First-principles data

With SCAN+rVV10, we obtain for an Au-on-Co substitution (AuCo) in alpha′-FeCo (1/16 substitution) a density of states within about 0.4 eV of the Fermi level of 0.511 states/eV per atom, a spin polarisation near the Fermi level of -50.09 %, a net spin moment of the cell of 74.3 μB and a largest spin moment on one atom of 2.971 μB. Calculations on Zn substituting for Fe in Zr3Fe (P4/mmm) (1 in 8) with LDA yield a density of states within about 0.4 eV of the Fermi level of 1.083 states/eV per atom, a spin polarisation near the Fermi level of -4.02 % and a largest spin moment on one atom of 0.998 μB. Calculations on Sb2AsTe2 (No. 12) with r²SCAN-L yield a density of states within about 0.4 eV of the Fermi level of 0.215 states/eV per atom. With WC, we obtain for the (001) surface of TmSb (Fm-3m) (12.2 Å film) a density of states within about 0.2 eV of the Fermi level of 8.657 states/eV per atom, a spin polarisation near the Fermi level of -91.26 % and a largest spin moment on one atom of 1.448 μB. Calculations on a (11-20)-oriented surface of Ga2Pd2LaBa (No. 164) (thickness t = 4.5 Å) with MACE-MPA-0 (machine-learned potential) yield a surface energy of 0.71 J/m2. With LDA, we obtain for a Fe-on-Cu substitution (FeCu) in Al3Cu2 (No. 164) (1/12 substitution) a density of states within about 0.4 eV of the Fermi level of 0.272 states/eV per atom. With PBEsol, we obtain for a (110)-oriented surface of Pd2RuHf3 (No. 123) (thickness t = 9.0 Å) a surface energy of 1.78 J/m2. With PBEsol+DMFT, we obtain for BV2 (No. 164) a largest lasting moment of a d shell in the paramagnet of 0.141 μB, a largest instantaneous moment of a d shell of 1.775 μB and a mass enhancement of the quasiparticles of 1.202. Calculations on GaY2Si2 (No. 71) with PET-OMAD-S (machine-learned potential) (remark: without LO-TO splitting) yield a highest zone-center phonon frequency of 390 cm-1. With r²SCAN+SOC, we obtain for a (10-11)-oriented surface of Cu2Ir3 (No. 166) (thickness t = 4.6 Å) (remark: doubtful: it includes the strain energy of another functional's geometry) a surface energy of 2.54 J/m2. With HSE06, we obtain for a slab model of the (010) surface of Fe2PVO7 (thickness ≈ 8 Å, indexed as {11-20} in the underlying hexagonal cell, Se substituted for the outermost O) a net magnetic moment of 0.73 μB/atom. Calculations on a neutral N vacancy (next to 1 Al and 5 Sc) in Sc4In3AlN8 (Pm) (32-atom cell) with r2SCAN yield a calculated widest gap near the Fermi level of 0.795 eV and a calculated gap between filled and empty levels of 0.000 eV. Calculations on a (110)-oriented surface of AlNiMoTa (No. 216) (thickness t = 6.5 Å) with LDA yield a calculated band gap of 0.00 eV. With PBEsol, we obtain for TiTa4 (R-3m) a density of states within about 0.4 eV of the Fermi level of 1.477 states/eV per atom. With HSE06, we obtain for Au3Mn (No. 69) a density of states within about 0.4 eV of the Fermi level of 0.213 states/eV per atom and a largest spin moment on one atom of 4.572 μB. Calculations on a Sn-on-I substitution (SnI) (site 3 of 4) in AuKI4O12 (No. 1) (12.5% Sn substitution) with r2SCAN yield a net spin moment of the cell of 1 μB and a largest spin moment on one atom of 0.269 μB.